bare tetragonal SrTiO3(001), SrO-ended, ordered monolayer of the thiol C12H26S (R-SH → RS* + H*, R = dodecyl, H* on a surface anion), 4.95 molecules per nm², 3 per cell
functional: BEEF-vdW on rev-vdW-DF2 geometries
remark: this kind of calculation missed its lab check; such changes were mostly too negative; protons moved, so the layer isn't quite the equation's product
ΔΦ (vacuum level shift, no band bending): 2.04 eV

alpha-beryllium monoxide, pair made of a Be vacancy and a F dopant on an O site, ground-state structure at each charge state q
functional: hybrid DFT (HSE06)
remark: the spin is unsure; not checked against measurements
ε(+1/0) − E_VBM at ΔV/V = -1.5% (hydrostatic): 1.168 eV
ε(+1/0) − E_VBM at ΔV/V = +1.5% (hydrostatic): 1.165 eV
(+1/0) charge transition level above the VBM at -2% biaxial strain in the (001) plane: 1.099 eV
(+1/0) charge transition level above the VBM at +2% biaxial strain in the (001) plane: 1.097 eV
CTL (+1/0) from the valence band edge at -1% strain, [100] uniaxial loading, most favourable orientation: 1.167 eV
CTL (+1/0) from the valence band edge at +1% strain, [100] uniaxial loading, most favourable orientation: 1.146 eV

otherwise hydrogen-covered germanium (001)-(2×1) surface, reaction Ga(C2H5)2* → GaH(C2H5)* + C2H4(g) (β-hydride elimination; the group's β H atom goes to the Ga atom that bore the alkyl) at the two atoms of one dimer (Ge-Ga(C2H5)2 and Ge-H), 2.56 nm² simulation cell
functional: HSE06-D3(BJ)//r2SCAN+rVV10
remark: not checked against measurements
energy of reaction to the separated products: 1.61 eV
reaction energy ΔE before by-product desorption, products adsorbed: 0.99 eV
energy of desorption of the gaseous product: 0.61 eV

gaseous Ge(OH)(dmap), name: (1-dimethylamino-2-propoxo)(hydroxo)germanium
functional: G0W0@ωB97X-D3(BJ)//ωB97X-D3(BJ)
binding energy of occupied level 13 counted down from the HOMO, degenerate levels counted once: 16.0 eV
binding energy of occupied level 14 counted down from the HOMO, degenerate levels counted once: 16.7 eV
binding energy of occupied level 15 counted down from the HOMO, degenerate levels counted once: 17.8 eV
binding energy of occupied level 16 counted down from the HOMO, degenerate levels counted once: 19.1 eV

a free-standing (001) film of 3 cation layers cut from polar orthorhombic (Pca21) ZrO2, polar axis c, bare
functional: HSE06 on r2SCAN+rVV10 geometries
remark: this method missed its lab check; it may have no barrier to the lower form; only metastable; the k-mesh can miss a band edge
ionisation energy from the bulk band edge (polarisation's positive face): 6.93 eV
depth of the bulk valence band maximum below the vacuum level of the negative polar face: 9.38 eV

Si3N4/GaN (polar faces), N atom (bonded to 3 Si at 1.70 to 1.78 Å; 1.8 Å from the defect's centre; 3.7 Å into the amorphous Si3N4 from the interface at the N face (000-1) of GaN) at a Si dangling bond (backed by three N) (charge 0; spin moment 1 μB; 5.1 Å into the amorphous Si3N4 from the interface at the N face (000-1) of GaN) in a stack
functional: PBEsol ΔSCF on HSE06 geometries
remark: atoms' shifts narrowly missed their lab check; one small model of the interface; the mean of any spin-split line; includes this model's interface dipole
N 1s binding energy minus its average over interior sites of the GaN without the defect: -0.08 eV

hydroxylated α-cristobalite SiO2(101) (single silanols, 4.9 OH/nm²), band of the O-H stretch of weakly hydrogen-bonded OH bonded to Si (the higher in wavenumber of 2 such; 2 modes per cell) at the reacting site before the step O-H* + SiH2I2 → O-SiH2I* + HI, slab model with a cell area of 1.6 nm²
functional: DFT (PBEsol)
remark: such values missed their lab check in r2SCAN+rVV10
harmonic vibrational frequency (intensity-weighted average): 3588 1/cm

the reaction COH* → CO* + H* on Si/Ti-terminated C54-TiSi2(131) (axes a < b < c)
functional: optB88-vdW//rev-vdW-DF2
remark: not checked against measurements
reaction energy relative to isolated adsorbed species, without coadsorbate interactions: -0.88 eV

rutile germanium(IV) oxide, pair made of an O vacancy and a N dopant on an O site, defect charge +4, near-Cs geometry, strictly C1
functional: RPBE at r2SCAN's lattice
bond length r(N–O) in the defect centre: 1.324 Å

amorphous multicomponent oxide with In, Ga and Zn cations in a mole ratio of 1:3:6, Zn atom (bonded to 5 O; 3.48 Å from the defect) at interstitial H (charge +1; as a hydroxyl; nearest metals Ga at 2.5 Å, Zn at 2.6 Å, In at 3.0 Å, Zn at 3.0 Å and Zn at 3.1 Å)
functional: LAK on r2SCAN geometries
remark: such values missed their lab check; a learned potential made the glass
⁶⁷Zn quadrupolar coupling constant C_Q: 19.1 MHz

molybdenum (Im-3m, cubic), pair of substitutional tantalum (replacing molybdenum) and interstitial oxygen atoms, supercell of 108 sites, pair distance 1.94 Å, 3 shared host neighbours, O with 4 neighbouring Mo
functional: DFT (r2SCAN)
shortest oxygen-molybdenum distance: 1.93 Å

H loss from adsorbed Si2H6 to give SiH3SiH2* and H* on the Co/Si termination of CoSi(100) after preadsorption of 3.4 CO/nm², periodic surface cell of 1.17 square nanometres
functional: r2SCAN+rVV10//rev-vdW-DF2
remark: not checked against measurements; it may split as it lands; the slab's lower magnetic state isn't used
reaction energy relative to isolated adsorbed species, without coadsorbate interactions: -0.68 eV